Simulation summary

Q: What does DFT-r2SCAN give for Hg₂SiTe₄ in Aem2, #39 (remark: doubtful: it includes the strain energy of another functional's geometry)?
A: The energy of formation is -0.1 eV/atom.

Q: What does PET-OMAD-S (machine-learned potential) give for In3GaTe3Se in Cm?
A: The energy of formation is -0.3 eV/atom.

Task: estimate the r2SCAN+rVV10 result for ZrTiSe₃Te in Cm, #8.
Answer: energy of formation -1.3 eV/atom

Task: estimate the rSCAN result for BaSrSc2F10 in C2 (remark: doubtful: it includes the strain energy of another functional's geometry).
Answer: energy of formation -4.2 eV/atom

Task: estimate the DFT-PBEsol result for Mg2Hg5Se2Te5 in R3m.
Answer: energy of formation -0.4 eV/atom

Task: estimate the DFT-r2SCAN result for MoNi4 in I4/m.
Answer: energy of formation 0.0 eV/atom

Task: estimate the DFT-PBEsol result for Pd₄Cd₅ in C2/m, #12.
Answer: energy of formation -0.3 eV/atom

Q: What does DFT-HSE06 give for Li₂BaGeS₃Se in Cm, #8?
A: The energy of formation is -1.4 eV/atom.

Q: What does DFT-r2SCAN give for Al₂Ga₂NAs₃ in P3m1, #156?
A: The energy of formation is -0.4 eV/atom.

Q: What does DFT-r2SCAN give for Ag₃AsSSe₃ in Cm, #8 (remark: doubtful: it includes the strain energy of another functional's geometry)?
A: The energy of formation is -0.1 eV/atom.

Task: estimate the BLYP result for Mg4AlSe5 in I4/mmm (remark: doubtful: it includes the strain energy of another functional's geometry).
Answer: energy of formation -1.2 eV/atom

Q: What does DFT-r2SCAN give for ZrPdNiAl in P6̄m2, #187?
A: The energy of formation is -0.7 eV/atom.

Q: What does DFT-PBEsol give for Mg₅ZnSTe₅ in P3m1, #156?
A: The energy of formation is -0.8 eV/atom.

Q: What does LAK give for MgSc₂Se₄ in I4̄, #82?
A: The energy of formation is -1.5 eV/atom.

Task: estimate the DFT-HSE06 result for BaAu₂Si in P6₃/mmc, #194.
Answer: energy of formation -0.4 eV/atom

Task: estimate the MS-PBEl result for Sc₃Zn₄ in I4/mmm, #139 (remark: doubtful: it includes the strain energy of another functional's geometry).
Answer: energy of formation -0.2 eV/atom

Q: What does DFT-HSE06 give for Nb2Re2STe7 in P3m1 (remark: doubtful: it includes the strain energy of another functional's geometry)?
A: The energy of formation is -0.3 eV/atom.

Q: What does DFT-r2SCAN give for HfV₃C₃Si in R3m, #160?
A: The energy of formation is -0.6 eV/atom.

Task: estimate the RPA@r2SCAN result for ZnGeH6 in R-3 (remark: doubtful: it includes the strain energy of another functional's geometry).
Answer: energy of formation 0.4 eV/atom

Q: What does DFT-PBEsol give for Au₂AlGaSSe₃ in P1, #1?
A: The energy of formation is -0.4 eV/atom.

Q: What does MACE-MPA-0 (machine-learned potential) give for Sn₅Se₃Te₂ in R3̄m, #166?
A: The energy of formation is -0.4 eV/atom.

Q: What does DFT-PBEsol give for Ni₇LiCu₄ in Pmm2, #25?
A: The energy of formation is 0.0 eV/atom.

Q: What does PBE+U give for Cs₂Ag₃FeO₄ in Ibam, #72?
A: The energy of formation is -0.9 eV/atom.

Q: What does PET-OMat-S (machine-learned potential) give for CoNi₅ in P6̄2m, #189?
A: The energy of formation is 0.0 eV/atom.